Computed values

bare Ti(0001), ordered monolayer of the thiol C6H6S (R-SH → RS* + ½ H2, R = phenyl), 3.85 molecules per nm², 2 per cell by r2SCAN+rVV10 on rev-vdW-DF2 geometries (remark: not checked against measurements; r2SCAN+rVV10's magnetism here may be an artefact) → WF of the uncoated surface 4.63 eV
unmodified platinum (111), ordered monolayer of the sulfonic acid C18H38O3S (R-SO3H → RSO3* + ½ H2, R = octadecyl), areal density 4.28 nm⁻², 2-molecule supercell by optB88-vdW on rev-vdW-DF2 geometries (remark: not checked against measurements; noisy by about 0.05 eV) → WF of the uncoated surface 5.98 eV
bare tetragonal W2N(001), of the β-Mo2N type, ordered monolayer of the thiol C10H5F17S (R-SH → RS* + ½ H2, R = 1H,1H,2H,2H-perfluorodecyl), 3.64 molecules per nm², 2 per cell by rev-vdW-DF2 (remark: not checked against measurements) → WF of the uncoated surface 4.23 eV
clean (110) facet of RuO2, ordered monolayer of the phosphonic acid C4H11O3P (R-PO(OH)2 → RPO3H* + H*, R = butyl, H* on a surface anion), areal density 2.55 nm⁻², 1-molecule supercell by BEEF-vdW on rev-vdW-DF2 geometries (remark: not checked against measurements; r2SCAN+rVV10's magnetism here may be an artefact) → WF of the uncoated surface 5.78 eV
bare ZrN(100), ordered monolayer of the carboxylic acid C5H10O2 (R-COOH → RCOO* + ½ H2, R = butyl), 4.77 molecules per nm², 1 per cell by optB88-vdW on rev-vdW-DF2 geometries (remark: not checked against measurements; noisy by about 0.05 eV) → WF of the uncoated surface 2.71 eV
clean (100) facet of TiN, ordered monolayer of C6H6O (R-OH → RO* + ½ H2, R = phenyl), areal density 3.2 nm⁻², 2-molecule supercell by rev-vdW-DF2 (remark: not checked against measurements) → WF of the uncoated surface 3.18 eV
unmodified iridium (111), ordered monolayer of the carboxylic acid C3H6O2 (R-COOH → RCOO* + ½ H2, R = ethyl), areal density 4.49 nm⁻², 2-molecule supercell by r2SCAN+rVV10 on rev-vdW-DF2 geometries (remark: not checked against measurements) → WF of the uncoated surface 5.64 eV
bare Ta(110), ordered monolayer of the thiol C11H25NS (R-SH → RS* + ½ H2, R = 11-aminoundecyl), 5.21 molecules per nm², 2 per cell by optB88-vdW on rev-vdW-DF2 geometries (remark: not checked against measurements; noisy by about 0.05 eV) → WF of the uncoated surface 4.99 eV
unmodified nickel (111), ordered monolayer of the carboxylic acid C13H26O2 (R-COOH → RCOO* + ½ H2, R = dodecyl), areal density 5.5 nm⁻², 2-molecule supercell by optB88-vdW on rev-vdW-DF2 geometries (remark: not checked against measurements; noisy by about 0.05 eV) → WF of the uncoated surface 5.39 eV
bare Nb(110), ordered monolayer of the carboxylic acid C9H18O2 (R-COOH → RCOO* + ½ H2, R = octyl), 5.21 molecules per nm², 2 per cell by optB88-vdW on rev-vdW-DF2 geometries (remark: not checked against measurements; noisy by about 0.05 eV) → WF of the uncoated surface 4.70 eV
unmodified aluminum (111), ordered monolayer of the alkyne C12H5F17 (R-C≡CH → RCC* + ½ H2, R = 1H,1H,2H,2H-perfluorodecyl), areal density 2.42 nm⁻², 1-molecule supercell by BEEF-vdW on rev-vdW-DF2 geometries (remark: not checked against measurements) → WF of the uncoated surface 4.27 eV
unmodified rhodium (111), ordered monolayer of the carboxylic acid C12H24O2 (R-COOH → RCOO* + ½ H2, R = undecyl), areal density 5.36 nm⁻², 1-molecule supercell by optB88-vdW on rev-vdW-DF2 geometries (remark: not checked against measurements; noisy by about 0.05 eV) → WF of the uncoated surface 5.47 eV
bare CoSi2(111), ending in a Si-Co-Si trilayer, ordered monolayer of the amine C8H19N (R-NH2 → RNH2*, R = octyl), areal density 3.28 nm⁻², 2-molecule supercell by optB88-vdW on rev-vdW-DF2 geometries (remark: not checked against measurements; noisy by about 0.05 eV) → WF of the uncoated surface 5.32 eV
unmodified silver (111), ordered monolayer of the phosphonic acid C7H9O3P (R-PO(OH)2 → RPO3H* + ½ H2, R = benzyl), areal density 4.63 nm⁻², 2-molecule supercell by optB88-vdW on rev-vdW-DF2 geometries (remark: not checked against measurements; noisy by about 0.05 eV) → WF of the uncoated surface 4.79 eV
bare NiAl(110), ordered monolayer of the phosphonic acid C8H19O3P (R-PO(OH)2 → RPO3* + H2, R = octyl), 3.46 molecules per nm², 2 per cell by BEEF-vdW on rev-vdW-DF2 geometries (remark: not checked against measurements) → WF of the uncoated surface 4.91 eV
unmodified rhenium (0001), ordered monolayer of the phosphonic acid C10H6F17O3P (R-PO(OH)2 → RPO3H* + ½ H2, R = 1H,1H,2H,2H-perfluorodecyl), areal density 3.05 nm⁻², 1-molecule supercell by optB88-vdW on rev-vdW-DF2 geometries (remark: not checked against measurements; noisy by about 0.05 eV) → WF of the uncoated surface 5.25 eV